When lanthanum incorporated on the titanium sublattice in 1T-titanium disulfide (substitution level 1/9) is calculated with r2SCAN+D3(BJ) (remark: doubtful), the c-axis length is 5.597 Å.

When Ga substituting for Si in SiO2 [R-3] (8.33% Ga) is calculated with HSE06 hybrid DFT, the c-axis length is 7.449 Å, the ⟨d⟩ from the doped site to its 4 NNs is 1.810 Å and the relative change in volume per atom is 0.249 %.

When iridium incorporated on the lead sublattice in tetragonal lead titanate (substitution level 1/8) is calculated with r2SCAN meta-GGA (remark: doubtful), the c-axis length is 4.411 Å and the relative change in volume per atom is -0.287 %.

When arsenic incorporated on the tellurium sublattice (6-fold site) in Rb₂SnTe₅ [#69] (substitution level 1/20) is calculated with r2SCAN meta-GGA, the c-axis length is 15.70 Å, the ⟨d⟩ from the doped site to its 2 NNs is 2.633 Å and the relative change in volume per atom is -0.195 %.